DFT results

Calculations on TiTaMoCo (space group Imm2, no. 44) with r²SCAN yield an E_f of -0.09 eV atom⁻¹.